Computed values

| crystal | symmetry | case | method | remark | result |
|---|---|---|---|---|---|
| HfZrI8 | P2 | - | PBE | doubtful: it includes the strain energy of another functional's geometry | formation energy -1.08 eV per atom |
| Pt$_3$Se$_5$Te | P3m1 | +0.8% (0001) biaxial strain | r2SCAN+D3(BJ) | doubtful | density of states within about 0.2 eV of the Fermi level 0.307 states/eV per atom |